- ScAlN2 [C2/m], neutral N vacancy (next to 4 Al and 2 Sc), 32-atom cell, from the pure elements: PET-OMat-S (machine-learned potential) ΔE_f 3.60 eV
- niobium tungsten sulfide (NbWS4) [P-6m2], neutral tungsten-on-niobium antisite (W_Nb), 24-atom cell, from the pure elements: optB86b-vdW (remark: doubtful: it includes the strain energy of another functional's geometry) ΔE_f 0.57 eV
- yttrium aluminum nitride (YAl2N3) [Cmc2_1], neutral missing nitrogen atom (v_N) (5-fold site), 36-atom cell, from the pure elements: PET-OMat-S (machine-learned potential) ΔE_f 4.12 eV
- rock-salt NaF, neutral lithium interstitial (Li_i), 32-atom cell, F-rich: SevenNet-0+D3(BJ) (machine-learned potential) ΔE_f -0.48 eV